First-principles data

Compound; Symmetry; Case; Method; Result
monoclinic SrO6Br2; Cc; -; DFT-r2SCAN; "a-axis lattice constant 7.600 Å; cell length b 11.74 Å; cell length c 7.436 Å"
monoclinic InTi2ZrB; P2/m; hafnium-on-zirconium substitution, 1 in every 6 substituted; GAM; electronic DOS in a window of about ±0.4 eV centered on the Fermi energy 0.648 states/eV per atom
beta-Ga2O3; C2/m; Rh substituting for Ga (6-fold site), 1 in 12; DFT-HSE06; substitutional energy 2.54 eV
trigonal TiNaKF6; P312; neutral native titanium interstitial, 27-atom host supercell; DFT-PBEsol; "net spin magnetisation per cell 4 μB; maximum local spin moment 1.056 μB"